Simulation summary

[PBE] ordered Ge1.5Si1.5N4 (R3): elastic Debye temperature θ_D = 774.3 K
[PBEsol] Co (Fm-3m): elastic Debye temperature θ_D = 537.4 K; vs measured: Debye temperature 410 K (cubic)
[r2SCAN] GeC (P3m1): elastic Debye temperature θ_D = 753.5 K
[PBEsol] Cu2HgHfS4 (I-42m): elastic Debye temperature θ_D = 192.6 K
[PBE] Ag4CuPdIn2 (Pmm2): elastic Debye temperature θ_D = 195.2 K
[SevenNet-0 (machine-learned potential)] ordered In0.25Ga0.75Sb (Amm2): elastic Debye temperature θ_D = 172.9 K
[PBEsol] YPt3B (R-3m): elastic Debye temperature θ_D = 234.3 K
[PBEsol] ZnTiO3 (C2/m): elastic Debye temperature θ_D = 443.6 K